First-principles data

Crystal & Case & Theory & Remark & Result \\
\hline
amorphous ZrSiO4 & one triplet O2 molecule, at one cell's bottleneck, in a ring of 2 Zr, 3 Si and 5 O atoms, centred 1.89 Å from the nearest atom of the undisturbed glass, closest contact O to O 2.21 Å & transition-state theory on r²SCAN+rVV10 & not checked against measurements; a learned potential made the glass; the search can miss sites where the gas takes an electron or reacts; uncertain by an order of magnitude or more; a real film may be far more permeable & log10 of the permeability in mol/(m s Pa) (that cell's, dilute gas, 25 °C) -51.2; log10 of the permeability in mol/(m s Pa) (that cell's, dilute gas, 200 °C) -38.1; log10 of the permeability in mol/(m s Pa) (that cell's, dilute gas, 400 °C) -31.4; log10 of the permeability in mol/(m s Pa) (that cell's, dilute gas, 900 °C) -24.5 \\
WO$_3$ glass & one N2 molecule, diffusion bottleneck in a single cell, its center 3.27 Å from the closest atom of the guest-free glass, closest contact d(N–O) = 3.15 Å & transition-state theory on r²SCAN+rVV10 & not checked against measurements; a learned potential made the glass; its cells are open ones, with large voids; the gas only turns or shifts at the saddle; a lower path may be missing; the top is approximate, as no saddle converged; uncertain by an order of magnitude or more; a real film may be far more permeable & log10 of the permeability in mol/(m s Pa) (that cell's, dilute gas, 25 °C) -10.9; log10 of the permeability in mol/(m s Pa) (that cell's, dilute gas, 200 °C) -11.6; log10 of the permeability in mol/(m s Pa) (that cell's, dilute gas, 400 °C) -11.8 \\